First-principles data

| Crystal | System | Method | Remark | Result |
|---|---|---|---|---|
| Si(111):H with one H per top Si | etch step (*Si)GeHF2 → *SiH + GeF2(g) (GeF2 leaving), A = 1.15 nm² per surface cell | r2SCAN+rVV10 | - | zero-point correction to the activation barrier -0.06 eV; zero-point correction to the reaction energy (to the separated products) -0.05 eV |
| otherwise clean Si(001)-2×1, with one C atom just under the site | reaction SiH2Cl* → SiHCl* + H* (decomposition of an adsorbed fragment; the group's H moves to a surface Si atom that is three or more bonds from its site, and its Si atom bonds to a surface Si atom that is two bonds from its site) at the two atoms of one dimer (Si-SiH2Cl and Si-Cl), 2.36 nm² cell | r2SCAN+rVV10 | - | zero-point correction to the activation barrier -0.09 eV |
| AlF3/α-AlF3(01-12) with one AlF3 unit added | ligand transfer F* + SiCl4 → Cl* + SiFCl3, which hands Cl to the added Al atom (originally bonded to 5 F; already with 2 Cl in place of as many F), A = 1.92 nm² per surface cell | r2SCAN+rVV10 | - | zero-point correction to the activation barrier (from the adsorbed state) -0.01 eV; zero-point correction to the transition-state energy (relative to the separated reactants) 0.02 eV; zero-point correction to the adsorption energy before reaction 0.03 eV |
| bare Ge(001)-2×1 surface | reaction AsH3(g) → AsH2* + H* (dissociative adsorption) at the two atoms of one dimer (bare Ge and bare Ge), lateral cell area of 2.56 nm² | r2SCAN+rVV10 | - | zero-point correction to the activation barrier (from the adsorbed state) -0.09 eV; zero-point correction to the transition-state energy (relative to the separated reactants) -0.03 eV; zero-point correction to the adsorption energy before reaction 0.06 eV; zero-point correction to the reaction energy (from the separated reactants to the product) 0.05 eV |
| β-Si3N4(0001) surface with 6.0 OH groups and 6.0 NH groups per nm² | etch step (*N)2(*NH)Si(OH) + HF(g) → (*N)2SiF(OH)···*NH2 (HF adding across the Si-N back bond (to *NH)), 1.50 nm² slab model | r2SCAN+rVV10 | the surface is metastable, as it has a lower form | zero-point correction to the activation barrier (from the adsorbed state) 0.04 eV; zero-point correction to the transition-state energy (relative to the separated reactants) 0.12 eV; zero-point correction to the adsorption energy before reaction 0.08 eV; zero-point correction to the reaction energy (from the separated reactants to the product) 0.16 eV |
| clean Si(001)-2x1, one subsurface Ga just under the site | reaction SiH3CH3(g) → SiH2CH3* + H* (dissociative adsorption) at the two atoms of one dimer (bare Si and bare Si), lateral cell area of 2.36 nm² | r2SCAN+rVV10 | - | zero-point correction to the activation barrier (from the adsorbed state) -0.02 eV; zero-point correction to the transition-state energy (relative to the separated reactants) 0.00 eV; zero-point correction to the adsorption energy before reaction 0.02 eV; zero-point correction to the reaction energy (from the separated reactants to the product) 0.04 eV |
| amorphous SiO2 surface bearing 4.1 OH per square nanometer | etch step (*O)2Si(OH)2 + H3PO4(g) → (*O)Si(OH)2(OPO(OH)2) + *OH (H3PO4 breaking the Si-O back bond; once the site has reacted with 1 H2O), four-coordinate Si site, Si-O = 1.61/1.63/1.63/1.63 Å in the initial state, 1.63 Å bond dissociates, 1.45 nm² periodic cell | r2SCAN+rVV10 | one patch of a glass that a learned potential made; one site of one small amorphous model; the surface is metastable, as it has a lower form | zero-point correction to the activation barrier (from the adsorbed state) -0.05 eV; zero-point correction to the transition-state energy (relative to the separated reactants) 0.02 eV; zero-point correction to the adsorption energy before reaction 0.07 eV; zero-point correction to the reaction energy (from the separated reactants to the product) 0.05 eV |
| clean Si(001)-2×1, strained by −3.0% in its plane, with its top layer of Sb | reaction 2 Sb (top layer) → Sb2(g) + a dimer vacancy (desorption of a group V dimer) at the two atoms of one dimer (bare Sb and bare Sb), lateral cell area of 2.22 nm² | r2SCAN+rVV10 | - | zero-point correction to the activation barrier -0.08 eV |
| bare Mo(110) surface | reaction WCl4* → WCl3* + Cl* (further dissociation; following WCl5 → WCl4* + Cl*; the grafted W is bonded to four Mo of the surface), lateral cell area of 1.12 nm² | r2SCAN+rVV10 | - | zero-point correction to the activation barrier 0.00 eV |
| GaN(0001), with OH on three in four of the top Ga atoms and H2O on the rest | reaction O-H* + MoO2Cl2 → O-MoO2Cl* + HCl (first ligand exchange), lateral cell area of 1.05 nm² | r2SCAN+rVV10 | other bonds change too; the polar slab has an unscreened field | zero-point correction to the activation barrier (from the adsorbed state) -0.14 eV; zero-point correction to the transition-state energy (relative to the separated reactants) -0.10 eV; zero-point correction to the adsorption energy before reaction 0.03 eV; zero-point correction to the reaction energy (from the separated reactants to the separated products) -0.11 eV |
| bare monoclinic WO3(001) | etch step CH3Cl(g) → CH3 (on 1 O) + Cl (on 1 W) (CH3Cl breaking its C-Cl bond), 1.08 nm² cell | r2SCAN+rVV10 | - | zero-point correction to the activation barrier (from the adsorbed state) -0.01 eV; zero-point correction to the transition-state energy (relative to the separated reactants) 0.05 eV; zero-point correction to the adsorption energy before reaction 0.05 eV; zero-point correction to the reaction energy (from the separated reactants to the product) 0.07 eV |
| bare anatase TiO2(101) | ligand transfer O* + Hhfac → O-H* + hfac*, which hands hfac to a top Ti atom (originally bonded to 5 O), A = 1.55 nm² per surface cell | r2SCAN+rVV10 | - | zero-point correction to the activation barrier (from the adsorbed state) -0.11 eV; zero-point correction to the transition-state energy (relative to the separated reactants) -0.13 eV; zero-point correction to the adsorption energy before reaction -0.02 eV; zero-point correction to the reaction energy (from the separated reactants to the product) -0.04 eV |
| otherwise H-covered Si(001)-2×1, with its top two layers of Ge | reaction Cl* + H* → HCl(g) (recombinative desorption) at the two atoms of one dimer (Ge-Cl and Ge-H), lateral cell area of 2.36 nm² | r2SCAN+rVV10 | - | zero-point correction to the activation barrier -0.07 eV; zero-point correction to the reaction energy (to the separated products) -0.06 eV |
| hydroxylated β-Ga2O3(010) with 5.8 terminal and 5.8 bridging OH/nm² | reaction O-H* + O-GaEt2* → (O)2GaEt* + C2H6 (later ligand exchange; following O-H* + GaEt3 → O-GaEt2* + C2H6; the grafted Ga is bonded to one O and one OH of the surface), lateral cell area of 1.37 nm² | r2SCAN+rVV10 | - | zero-point correction to the activation barrier -0.13 eV; zero-point correction to the reaction energy (to the separated products) 0.00 eV |
| NH2/H-terminated AlN(10-10), with one NH2 per surface Al and one H per surface N | reaction N-H* + N-Hf(NH2)3* → (N)2Hf(NH2)2* + NH3 (condensation; following N-H* + HfCl4 → N-HfCl3* + HCl and then N-HfCl3* + NH3 → N-HfCl2(NH2)* + HCl and then N-HfCl2(NH2)* + NH3 → N-HfCl(NH2)2* + HCl and then N-HfCl(NH2)2* + NH3 → N-Hf(NH2)3* + HCl; the grafted Hf is bonded to one NH and one NH2 of the surface), lateral cell area of 0.93 nm² | r2SCAN+rVV10 | - | zero-point correction to the activation barrier -0.09 eV; zero-point correction to the reaction energy (to the separated products) -0.08 eV |
| LaF3(0001) | ligand transfer F* + Sn(acac)2 → acac* + SnF(acac), which hands acac to a top La atom (originally bonded to 9 F), A = 1.33 nm² per surface cell | r2SCAN+rVV10 | the saddle covers only a later part of the step | zero-point correction to the activation barrier (from the adsorbed state) 0.00 eV; zero-point correction to the transition-state energy (relative to the separated reactants) -0.01 eV |
| clean Si0.25Ge0.75(001)-(2×1) at the in-plane lattice constant of Si (−3.0% strain) | reaction SiH4(g) → SiH3* + H* (dissociative adsorption) at the two atoms of one dimer (bare Si and bare Si), lateral cell area of 2.36 nm² | r2SCAN+rVV10 | one random arrangement of the alloy | zero-point correction to the activation barrier (from the adsorbed state) -0.02 eV; zero-point correction to the transition-state energy (relative to the separated reactants) 0.02 eV; zero-point correction to the adsorption energy before reaction 0.03 eV; zero-point correction to the reaction energy (from the separated reactants to the product) 0.06 eV |
| clean InP (110) facet | reaction Mg(C5H5)2(g) → MgC5H5* + C5H5* (dissociative adsorption; MgC5H5 goes to the P atom and C5H5 to the In atom) at two bonded surface atoms (bare In and bare P), lateral cell area of 1.47 nm² | r2SCAN+rVV10 | the saddle covers only part of the step; the saddle may be that of another motion | zero-point correction to the activation barrier (from the adsorbed state) -0.04 eV; zero-point correction to the transition-state energy (relative to the separated reactants) -0.04 eV |
| wurtzite-phase ZnO(0001) ALD starting surface with 5.6 bridging hydroxyls (OH) per nm² | reaction O-H* + Sn(NMe2)4 → O-Sn(NMe2)3* + HNMe2 (first ligand exchange), lateral cell area of 1.08 nm² | r2SCAN+rVV10 | the polar slab has an unscreened field | zero-point correction to the activation barrier (from the adsorbed state) -0.11 eV; zero-point correction to the transition-state energy (relative to the separated reactants) -0.05 eV; zero-point correction to the adsorption energy before reaction 0.06 eV; zero-point correction to the reaction energy (from the separated reactants to the separated products) 0.10 eV |
| hydroxylated α-Al2O3(0001), with 15.3 bridging OH per nm² | reaction O-H* + O-SiHCl2* → (O)2SiHCl* + HCl (later ligand exchange; following O-H* + SiHCl3 → O-SiHCl2* + HCl; the grafted Si is bonded to one O of the surface), 1.37 nm² cell | r2SCAN+rVV10 | - | zero-point correction to the activation barrier -0.03 eV; zero-point correction to the reaction energy (to the separated products) -0.16 eV |
| hydroxylated monoclinic HfO2(-111), with 2.3 terminal OH and 2.3 bridging OH per nm² | reaction O-H* + MoOCl4 → O-MoOCl3* + HCl (first ligand exchange), 1.31 nm² cell | r2SCAN+rVV10 | - | zero-point correction to the activation barrier (from the adsorbed state) -0.12 eV; zero-point correction to the transition-state energy (relative to the separated reactants) -0.10 eV; zero-point correction to the adsorption energy before reaction 0.03 eV; zero-point correction to the reaction energy (from the separated reactants to the separated products) -0.10 eV |
| H-terminated Si0.75Ge0.25(001)-(2×1) apart from the reaction site | reaction Si2H6(g) → SiH3* + SiH3* (dissociative adsorption) at the two atoms of one dimer (bare Si and bare Si), lateral cell area of 2.41 nm² | r2SCAN+rVV10 | one random arrangement of the alloy | zero-point correction to the activation barrier (from the adsorbed state) 0.00 eV; zero-point correction to the transition-state energy (relative to the separated reactants) 0.03 eV; zero-point correction to the adsorption energy before reaction 0.03 eV; zero-point correction to the reaction energy (from the separated reactants to the product) 0.04 eV |
| HfF4 (100) with one HfF4 unit added | ligand transfer F* + AlCl(CH3)2 → Cl* + AlF(CH3)2, which hands Cl to the added Hf atom (originally bonded to 6 F), A = 1.52 nm² per surface cell | r2SCAN+rVV10 | - | zero-point correction to the activation barrier (from the adsorbed state) 0.00 eV; zero-point correction to the transition-state energy (relative to the separated reactants) 0.05 eV; zero-point correction to the adsorption energy before reaction 0.06 eV; zero-point correction to the reaction energy (from the separated reactants to the separated products) 0.00 eV |
| OH/H-terminated GaAs(110), with one OH per surface Ga and one H per surface As | reaction O-H* + MoO2Cl2 → O-MoO2Cl* + HCl (first ligand exchange), lateral cell area of 1.35 nm² | r2SCAN+rVV10 | - | zero-point correction to the activation barrier (from the adsorbed state) -0.16 eV; zero-point correction to the transition-state energy (relative to the separated reactants) -0.09 eV; zero-point correction to the adsorption energy before reaction 0.07 eV; zero-point correction to the reaction energy (from the separated reactants to the separated products) -0.08 eV |
| clean Si(001)-(2×1) with a top layer of Ge | reaction Sb (adatom) + Ge (top layer) → Sb (top layer) + Ge (adatom) (an adatom's exchange into the top layer), lateral cell area of 2.36 nm² | r2SCAN+rVV10 | - | zero-point correction to the activation barrier -0.02 eV; zero-point correction to the reaction energy 0.00 eV |